DFT results

Q: What does PBEsol on r²SCAN geometries give for a La-for-Al substitution in tetragonal CuAl$_2$ (space group No. 140) (remark: not checked against measurements)?
A: The solution energy (against bulk La and bulk Al) is 0.13 eV.

Task: estimate the RPBE on r²SCAN geometries result for a Ti-for-Al substitution in tetragonal Ru$_2$Al$_3$ (space group No. 139) (lowest-energy inequivalent site, rich limits bounded by the elemental phases or spontaneous vacancy formation, competing compounds not considered) (remark: not checked against measurements).
Answer: solution energy (Ru-rich, Ti from bulk Ti) -1.53 eV and solution energy (Al-rich, Ti from bulk Ti) -0.40 eV

Q: What does RPBE on rescaled r²SCAN geometries give for a P interstitial defect in hexagonal TaN (space group No. 187) (ground-state configuration, P kicks out N and occupies its site, 1 N + 6 Ta neighbours, host N off lattice sites, μ_P from P2(g)) (remark: not checked against measurements; the small cell strains the interstitial, raising its energy)?
A: The solution energy (without zero-point energy) is 6.03 eV and the solution energy (with zero-point energy from r2SCAN) is 6.09 eV.

Task: estimate the r²SCAN+rVV10 on rescaled r²SCAN geometries result for interstitial F in Ti2CN (space group I41/amd) (most stable site, F takes a site of N and pushes that atom out, F next to 6 Ti and 2 C and 1 N, one N atom moved from its own site to a site of C, host C displaced off the lattice sites, F taken from F2 gas) (remark: not checked against measurements; the lowest interstitial has a host atom off its site, which may take a high barrier to reach; in the undisturbed crystal it would dissolve less, bind to vacancies much more strongly and perhaps move faster).
Answer: solution energy (without zero-point energy) 1.07 eV and solution energy (with zero-point energy from r2SCAN) 1.10 eV